crystal; symmetry; case; theory; remark; result
the reactant complex of the gas-phase reaction Hf(CH3)2Cp2 + Si(OH)(OSiH3)3 → Hf(CH3)Cp2(OH) + Si(CH3)(OSiH3)3; -; "singlet; second reactant: a molecular model of a lone silanol; surface modeled: silica"; ωB97X-D3(BJ); -; "Si-C distance (bond that the reaction forms) 4.13 Å; Si-C Mayer bond order (bond that the reaction forms) 0.00"
bulk NiCl₂ crystal; R-3m; etch reaction NiCl2(s) + Hdmae(g) → NiCl(dmae)(g) + HCl(g) (dmae = 2-dimethylaminoethoxide); HSE06-D3(BJ)//r2SCAN+rVV10; only r2SCAN+rVV10 has a lab check's verdict; overall reaction energy per atom removed 2.32 eV
amorphous InGaZnO4 of low density (5.53 g/cm³); -; "O atom (bonded to 1 In and 3 Zn; 2.75 Å from the defect) at interstitial H (charge -1; as H on metal; nearest metals Zn at 1.6 Å, Zn at 1.7 Å, Zn at 2.9 Å, Zn at 3.1 Å and In at 3.3 Å)"; HSE06 on r2SCAN geometries; "such values missed their lab check; a learned potential made the glass; usually not the lowest form at this charge"; quadrupole coupling C_Q of ¹⁷O 3.70 MHz
Be-substituted wurtzite GaN, 12.5% on cation sites, with 4.17% of N sites vacant to compensate; -; stress-free, Ga₄₂Be₆N₄₆ SQS supercell, one configuration; r2SCAN+rVV10; -; "mean Bader charge of Ga 1.65 e; mean Bader charge of Be 1.72 e; mean Bader charge of N -1.74 e"
organosilicate glass (SiCOH) with CH3/Si = 1 (Si₂₂C₂₂O₃₃H₆₆ model); -; reaction Si-CH3 + H2 → Si-H + CH4 of one molecule with one Si-CH3 bond, scission of one 1.86 Å bond chosen for its low-lying transition state, with 2 O and 2 C around the attacked silicon and 3 H and 1 Si around the leaving carbon, whose other bonds lie 110°, 111° and 112° from it; r2SCAN+rVV10; "this method missed its lab check on reaction energies; the glass is a bond-switching model"; reaction energy (from the free gas and the empty glass, with the by-product removed to the gas, negative if favourable) -0.03 eV
Rh_2 on fully CH₃-terminated Si(111) (one CH₃ on each top Si atom); -; lowest-energy 3D or upright configuration; r2SCAN+rVV10; may include a change of the surface itself; "shortest Rh-Rh distance within the cluster 2.46 Å; shortest distance to a surface H atom 1.91 Å; net Bader charge on the cluster -0.06 e; net Hirshfeld spin moment on the cluster 1.7 μB; adhesion energy against the free cluster frozen in this shape (positive if bound) 2.12 eV"
gas-phase DEA reaction RhOCl₂ + e⁻ → RhOCl + Cl⁻; -; -; ωB97M-V//ωB97X-D3(BJ); not checked against measurements; thermochemical threshold energy at 0 K -0.94 eV
atomic Si adsorbed on Co/Si-terminated CoSi(100) precovered with 14.1 Si per nm²; -; 1.56 nm² cell; RPBE//rev-vdW-DF2; "the same calculation in rev-vdW-DF2 missed its lab check on clean surfaces; an adsorbed state may be short-lived; the clean surface's cell may differ in width"; change in adsorption energy from the clean surface (positive if weaker) 0.18 eV
W (110), bare; -; "reaction triazole → C2H3N3* (with its ring open; triazole = 1,2,4-triazole), in-plane cell area 1.13 nm², pressure of the gas 10 Pa"; transition-state theory on r2SCAN+rVV10; "this method missed its lab check on sticking probabilities; with estimated vibrations"; "log10 of the net rate per site in s⁻¹, ignoring competing reactions (150 °C) 4.5; log10 of the net rate per site in s⁻¹, ignoring competing reactions (250 °C) 4.4; log10 of the net rate per site in s⁻¹, ignoring competing reactions (350 °C) 4.4; log10 of the net rate per site in s⁻¹, ignoring competing reactions (450 °C) 4.4"
the aqueous reaction HF + [Si(OH)3(OGa(OH)3)]⁻ → Si(OH)4 + [GaF(OH)3]⁻; -; undissociated molecules at 1 mol/L in pure water, no explicit solvent; DLPNO-CCSD(T)/CBS//B3LYP-D4 plus ωB97M-V/SMD solvation; "checked against only a few measurements; the continuum hydrates HF too weakly; continuum solvation is poor at so high a charge"; Gibbs energy of reaction at 25 °C -31.0 kJ/mol
O vacancy near the interface of SiO₂ on the polar faces of 4H-SiC; -; 4.0 Å into the amorphous SiO₂ from interface 1, the Si face (0001) of 4H-SiC against SiO₂, site bonded to 2 Si; hybrid DFT (HSE06); "one site in one model; one charge is only metastable; a nearby site is lower; a lower state of another sort isn't counted; this method missed its lab check"; "transition level above valence band of amorphous SiO2 (+2/0) 2.12 eV; transition level below conduction band of amorphous SiO2 (+2/0) 5.35 eV"
N_O at the 180° domain wall on (110) in polar orthorhombic Hf₀.₅Zr₀.₅O₂ (space group Pca2_1); -; with the tetragonal pattern reversed and the polar layers in register, cations ordered in planes that alternate along c, charge -1, defect at (0.25, 0.25, 0.25) of the non-polar parent's cell, 4-fold O site, one defect per 74 Å² of wall, wall moving with oxygen crossing the cation plane; HSE06 on r2SCAN+rVV10 geometries; "not checked against measurements; depends on the cell's width; uncorrected for its images' field, which can attract the wall"; "barrier for the wall to step through the defect (easier direction) 0.147 eV; barrier for the wall to step through the defect (harder direction) 0.354 eV; highest overall climb for the wall to pass the defect (easier direction) 0.443 eV; highest overall climb for the wall to pass the defect (harder direction) 0.468 eV"